DFT results

crystal, symmetry, case, theory, calculated band-gap energy [eV], experiment
La3Cu2O7, I4/mmm, on the lattice of La3Pd2O7, r²SCAN, 0.00, -
C₂₃H₁₂F₃NO₆Te₄, "P-1, no. 2", -, HSE06+D3(BJ), 1.46, -
ordered Zn₀.₆Hg₀.₄S₀.₈Te₀.₂, "Imm2, no. 44", +1.6% biaxial strain in the (001) plane, HSE06, 0.78, -
A15 Mo3Pt, Pm-3n, -, mBEEF, 0.00, "band gap = 0 eV (A15, a metal, no gap)"
In₅Au₃Ag₃Cu, "P3m1, no. 156", -, r²SCAN, 0.00, -
ScGe₂BiTe₅, "P3m1, no. 156", "-3% biaxial strain in the (0001) plane, other dimensions held", HSE06, 0.70, -
Mo₃VS₇Se, "P3m1, no. 156", on the lattice of VSn3S7Se, HSE06, 0.00, -
Sn₃GaPt₂Ca₂, "Cm, no. 8", at 1 GPa, HISS+SOC, 0.00, -
CdLi₂Te₂, "P2₁/m, no. 11", at 1.5 GPa, r²SCAN, 1.13, -
Ga₂Hf₃, "P4/mbm, no. 127", -, HSE03, 0.00, -
B₂SbAs, "Cm, no. 8", "+3% uniaxial strain along [100], other dimensions held", r²SCAN, 0.64, -
SrB2PtO6, R-3, -, HSE06, 4.08, -
PbSr₂B₃P₃O₁₅, "C2, no. 5", +2% uniaxial strain along [100], HSE06, 6.66, -
PbZnSi₄N₂, "P-6m2, no. 187", -, optB88-vdW, 0.00, -
ScKC₂O₆, "R-3, no. 148", -, WC, 3.72, -
LaH₂Br, "R-3m, no. 166", on the lattice of LaH2I, HSE06+D3(BJ), 3.21, -
Sc₂LuLa₃O₉, "P3m1, no. 156", -, r²SCAN, 3.20, -
ordered Si₁.₅Sn₀.₅C, "P3m1, no. 156", at 12 GPa, optB88-vdW, 0.00, -
Ti₂CN, "C2/m, no. 12", +3% uniaxial strain along [100], WC, 0.00, -
AlBN₂, "R3m, no. 160", on the lattice of GaBN2, GW (G0W0 from HSE06), 5.07, -
AlCo₃Mo₂, "P6₃/mmc, no. 194", -, PBEsol, 0.00, -
V6Cr2Mo3In, Immm, at 3 GPa, HSE06, 0.00, -
β-tin monosulfide, -, +3% biaxial strain in the (001) plane, GW (G0W0 from r2SCAN), 0.84, unstrained SnS (orthorhombic distorted rocksalt): band gap = 1.1 eV
C₄H₂₀Cl₆Ir₂O₆, "P-1, no. 2", "+1.6% biaxial strain in the (001) plane, other dimensions held", r2SCAN+D3(BJ), 2.46, -
La2Cd2Ge, Cmcm, -1.5% uniaxial strain along [100], r²SCAN, 0.00, -
cadmium tin arsenide (CdSnAs₂), "Cm, no. 8", on the lattice of HgSnAs2, PBEsol+D3, 0.00, "unstrained CdSnAs2 (chalcopyrite, I-42d): band gap = 0.26 eV"
ordered MgS₀.₂₅Se₀.₅Te₀.₂₅, "Fmm2, no. 42", -, DD-r2SCANH, 4.16, -
Cr₂Ti, "Fd-3m, no. 227", at 16 GPa, HSEsol, 0.00, -
PtTiSnSe₆, "P312, no. 149", -, r2SCAN+D3(BJ), 0.36, -
UPdZn4, F-43m, -, PBEsol, 0.00, -
HfAg₂Se₃, "C2/m, no. 12", at 2 GPa, HSE06, 1.45, -
Ga₂Se₂Te, "I4₁md, no. 109", -1.5% biaxial strain in the (001) plane, GW (G0W0 from HSE06), 3.11, -